Computed values

Formula; Theory; Remark; Valence offset (film less substrate) [eV]; Conduction offset (film less substrate) [eV]; observed
Cmc21 Al4CO4(110) on Fddd Ag2SO4(001), fit 2; r2SCAN+rVV10 with HSE06 band edges; -; 0.153; 2.20; -
Fd-3m Ge(111) on Pnma YCuS2(001); r2SCAN+rVV10 with HSE06 band edges; -; 1.70; -0.282; -
InSiTe₃(0001) on top of hexagonal CdS(101̄0); r2SCAN+rVV10 with HSE06 band edges; -; 0.507; -0.811; -
P4/nmm SrHBr(001) on P-3m1 CaO2H2(0001); r2SCAN+rVV10 with HSE06 band edges; -; -0.992; -2.36; -
Ag₂O₃(010) on top of TaON(100); r2SCAN+rVV10 with HSE06 band edges; -; -0.590; -1.97; -
cubic ZnS(110) on top of SrTiO₃(100), coincidence cell 3; r2SCAN+rVV10 with HSE06 band edges; -; 1.69; 1.76; -
CaIn₂P₂(101̄0) on top of InP(110); r2SCAN+rVV10 with HSE06 band edges; -; 1.24; 0.994; -
SrV₂O₆(100) on top of tetragonal ZrO₂(101); r2SCAN+rVV10 with HSE06 band edges; -; -2.55; -4.04; -
WS₂(0001) on top of RbSmSe₂(0001); r2SCAN+rVV10 with HSE06 band edges; 4f levels left out; -1.09; -2.10; -
ZnSe(110) on top of cubic ZrO₂(110); r2SCAN+rVV10 with HSE06 band edges; -; 2.29; -0.362; -
Immm Na2PtO2(011) on Fd-3m Si(110), fit 2; r2SCAN+rVV10 with HSE06 band edges; -; -1.05; 1.02; -
Pnma BeAl2O4(010) on Fd-3m Ge(100); r2SCAN+rVV10 with HSE06 band edges; -; -4.80; 2.93; -
I-42d AgGaS2(101) on F-43m AlSb(110); r2SCAN+rVV10 with HSE06 band edges; -; -1.05; -0.330; -
CaO(100) on top of AlAs(110); r2SCAN+rVV10 with HSE06 band edges; -; -2.30; 1.03; -
CaO(100) on top of YCuS₂(001); r2SCAN+rVV10 with HSE06 band edges; -; -0.305; 2.36; -
Pm-3m SrTiO3(100) on I41/amd TiO2(112); r2SCAN+rVV10 with HSE06 band edges; -; 2.08; 1.83; the interface of SrTiO3 with TiO2 (anatase): valence band offset = 0.2 eV (TiO2's edge is the higher)
Bi₂OS₂(001) on top of CaF₂(111); r2SCAN+rVV10 with HSE06 band edges; -; 4.29; -4.26; -
AgInO₂(011̄2) on top of tetragonal GeO₂(100); r2SCAN+rVV10 with HSE06 band edges; -; 1.66; -0.470; -
LaCuOSe(102) on top of BaCu₂O₂(001); r2SCAN+rVV10 with HSE06 band edges; -; 0.618; 0.657; -
MgTe(101̄0) on top of TeO₂(100); r2SCAN+rVV10 with HSE06 band edges; -; 1.54; 0.524; -
P(010) on top of TiO₂(110) (P4₂/mnm); r2SCAN+rVV10 with HSE06 band edges; -; 2.98; 0.00280; -
RbErO₂(101̄4) on top of InP(110); r2SCAN+rVV10 with HSE06 band edges; 4f levels left out; -0.714; 2.99; -
GaP(110) on top of SrTiO₃(110); r2SCAN+rVV10 with HSE06 band edges; -; 3.10; 1.98; -
InGaO₃(112̄0) on top of FeAs₂(101); r2SCAN+rVV10 with HSE06 band edges; -; -2.73; -0.761; -